{"formula": "F8K3Th", "sg": "Pm-3m", "xc": "r2SCAN", "site moments (F) [μB]": 0.13}
{"formula": "C16H20CuN14", "sg": "P-1", "xc": "r2SCAN+rVV10", "electron density of states mass [m_e]": 9.2, "effective density of conduction states at 300 K [per cm³]": 7e+20, "distance to the next conduction band of its spin [eV]": 0.73, "distance to the conduction bottom of the other spin [eV]": 0.73, "hole mass [m_e]": 19, "hole density of states mass [m_e]": 8.2}
{"formula": "Ag5SbTe6", "sg": "C2/m", "xc": "r2SCAN+rVV10", "calculated band gap [eV]": 0.00}
{"formula": "GeLa2NiO6", "sg": "C2/m", "xc": "r2SCAN+U", "Neel temperature [K]": 14, "mean field temperature [K]": 27, "Curie Weiss temperature [K]": -54, "magnon bandwidth [meV]": 11, "fastest magnon speed [km/s]": 6.5, "slowest magnon speed [km/s]": 1.1}
{"formula": "HfMnZn4", "sg": "F-43m", "xc": "r2SCAN", "largest spin moment within a sphere [μB]": 3.50}
{"formula": "MnPaSbO6", "sg": "P-31c", "xc": "r2SCAN+U", "formation energy [eV per atom]": -2.50}
{"formula": "Ca3In3IrSn2", "sg": "P-62m", "xc": "r2SCAN", "electrons per atom (filled shells, Ir 5d)": 8.3, "band centre from the Fermi level (filled shells, Ir 5d) [eV]": -1.82, "electrons per atom (filled shells, In 5s)": 1.2, "band centre from the Fermi level (filled shells, In 5s) [eV]": -5.66, "electrons per atom (filled shells, In 5p)": 2.3, "band centre from the Fermi level (filled shells, In 5p) [eV]": -2.88}
{"formula": "C16H30N4O2S2", "sg": "P-1", "xc": "r2SCAN+rVV10 shifted to the HSE06 gap", "refractive index at 589 nm (at 30° from b)": 1.62, "refractive index at 589 nm (nearly perpendicular to the ab plane)": 1.73, "refractive index at 589 nm (at 37° from a)": 1.88}